Calculated properties

Experiment gives InF3 (R-3c) a refractive index of 1.453 (at 589 nm, only one index listed). At the hybrid DFT (HSE06) level, indium fluoride (#221) shows an electronic permittivity of 1.96, a refractive index of 1.40, a birefringence of 0.000, a reflectance below the gap of 0.028 and an electronic polarisability of 4.09 Å³ per formula unit.
At the r2SCAN+rVV10 and r2SCAN level, ZnMgTe2 (#160) shows a strongest infrared line of 260 cm-1, a strongest infrared line's intensity of 316 km/mol, a total infrared intensity of 812 km/mol and a highest polar longitudinal frequency of 296 cm-1.
At the r2SCAN and r2SCAN+rVV10 level, Tl2B2Se7 (#15) shows an electronic permittivity of 7.25, an ionic permittivity of 5.58, a refractive index of 2.69, a birefringence of 0.481, a reflectance below the gap of 0.210 and an electronic polarisability of 45.3 Å³ per formula unit.
At the r2SCAN+U level, Ba2VO9P2 (#15) (calculated at 300 K) shows a median speed (heat carriers along the best direction) of 1.9 km/s and a median lifetime (heat carriers along the best direction) of 1.4 ps.